Formula  Case  Method  Remark  Result
clean monoclinic HfO₂(001) slab  O atom (bonded to C; 3.7 Å above the adsorbate-free surface's top heavy atom) of intact adsorbed Mo(CO)6, θ = 0.95 nm⁻²  HSE06 ΔSCF on r2SCAN+rVV10 geometries  not checked against measurements; the surface is metastable, as it has a lower form; a bond of the surface opens  core-level O 1s binding-energy shift (relative to O bonded to C in gaseous hexacarbonylmolybdenum) -0.83 eV
transition state of the gas-phase protolysis Co(EtCp)2 + HI → Co(EtCp)I + EtCpH  quartet path; EtCpH: 1-ethylcyclopentadiene  ωB97X-D3(BJ)  -  Co-C distance (breaking bond) 2.17 Å; Co-C Mayer bond order (breaking bond) 1.24; H-I distance (breaking bond) 1.67 Å; H-I Mayer bond order (breaking bond) 0.79; Co-I distance (forming bond) 3.24 Å; Co-I Mayer bond order (forming bond) 0.20